Computed values

InGaZnO<sub>4</sub> with an amorphous structure, In atom (neighbours O at 2.05, 2.10, 2.13, 2.15 and 2.25 Å; nearest metal Ga at 3.04 Å; 4.07 Å from the defect) at an O vacancy (charge +1; the missing O was bonded to 1 In, 1 Ga and 1 Zn; nearest metals In at 1.9 Å, Zn at 2.1 Å, Ga at 2.3 Å, In at 3.0 Å and In at 3.4 Å); DFT (r2SCAN) (remark: a learned potential made the glass; it may ionize in a larger cell; this form is never the stable one in HSE06); local s spin magnetization inside the PAW sphere 0.003 electrons; p contribution to the atom's net spin in its projector augmented-wave (PAW) sphere 0.001 electrons; d-orbital spin population in the atom's PAW sphere 0.000 electrons
amorphous SiO<sub>2</sub> surface bearing 4.1 OH groups per nm², reaction O-H* + Ru(tmm)(CO)3 → O-Ru(CO)3(tmm·H)* (Ru(tmm)(CO)3 = tricarbonyl(trimethylenemethane)ruthenium) at a full inhibitor layer of butyl(dimethylamino)dimethylsilane (bound by SiMe2(nBu)(NMe2) + H* → SiC6H15* + C2H7N; 2.1 per nm²), 1.45 nm² cell, gas at 10 Pa; transition-state theory on rev-vdW-DF2//r2SCAN+rVV10 (remark: not checked against measurements; from a constrained structure, not a true saddle; one patch of a glass that a learned potential made; the slab has a lower form; with estimated vibrations); activation energy of the reaction from the adsorbed state, from the local Arrhenius slope at 250 °C 1.39 eV; log10 of the forward rate constant from the adsorbed state (s⁻¹) at 250 °C -1.5; decadic logarithm of the reverse reaction rate constant, k in s⁻¹, at 250 °C 7.1; base-10 logarithm of the per-site forward rate in s⁻¹ at 250 °C, assuming no reverse reaction -12.2